Calculated properties

At the DFT-PBEsol level, the lacunar spinel V₄GeSe₈ (001) surface (film thickness 5.0 Å) shows a surface energy per unit area of 0.37 J m⁻².

According to PET-OMat-S (machine-learned potential), a (001)-oriented surface of Zr₂Ti₂C₃ (zirconium titanium carbide) (C2/m) (film thickness 10.5 Å) has a surface energy per unit area of 1.65 J m⁻².

At the DFT-PBEsol level, the Sr₄BiTe₂Br (100) surface (I4/mmm) (film thickness 9.9 Å) shows a surface energy per unit area of 0.34 J m⁻².

According to DFT (r2SCAN), the (010) surface of Fr2Na3Br5 (C2/m) (9.3 Å film) has a surface energy per unit area of 0.21 J m⁻².

At the r2SCAN+SOC level, a (112̄0)-oriented surface of Ta₃TiC₄ (tantalum titanium carbide) (R3̄m) (film thickness 6.2 Å) (remark: doubtful: it includes the strain energy of another functional's geometry) shows a surface energy per unit area of 3.60 J m⁻².

According to DFT (r2SCAN), the (010) surface of Cu2Zn3 (Fdd2) (9.2 Å film) has a surface energy per unit area of 1.41 J m⁻².

According to MACE-MPA-0 (machine-learned potential), the Hf₃C₂O (100) surface (C2/m) (film thickness 14.6 Å) has a surface energy per unit area of 2.14 J m⁻².

At the DFT-PBEsol level, the ordered Cs₀.₈K₀.₂Au (110) surface (P4/mmm) (film thickness 5.9 Å) shows a surface energy per unit area of 0.18 J m⁻².